First-principles data

According to PBEsol, NiPZn (P4/nmm) has a lowest optical phonon at the zone centre (negative if imaginary) of 96.19 cm⁻¹, a resistivity from phonons at 300 K (in the basal plane) of 16.70 μΩ cm, a resistivity from phonons at 300 K (along c) of 21.41 μΩ cm, an electron-phonon coupling constant λ of 0.362 and an electrons' mean free path at 300 K of 6.461 nm. According to optPBE-vdW, AgAlTe₄Zn₂ (I4̄2m) has a lowest optical phonon at the zone centre (negative if imaginary) of 38.00 cm⁻¹.